| Formula | Space group | Method | Directionally averaged hole effective mass (harmonic mean) [m₀] |
|---|---|---|---|
| MgK2SiSe4 | I-42m | r2SCAN meta-GGA | 1.277 |
| CsS$_3$ | P-1, triclinic | EV93 | 2.312 |